| Compound | Space group | Functional | Result |
|---|---|---|---|
| tetragonal Cs2CuI2Br4 | I4/mmm, No. 139 | r2SCAN+rVV10 | Br 4p electron count per atom (filled states) 5.6; occupied Br 4p band center relative to the valence band maximum -2.04 eV |
| monoclinic Ba2Au3Sn5 | C2/c, No. 15 | DFT-r2SCAN | Sn 5p electron count per atom (filled states) 3.0; centroid of the occupied Sn 5p PDOS (E_F = 0) -2.98 eV |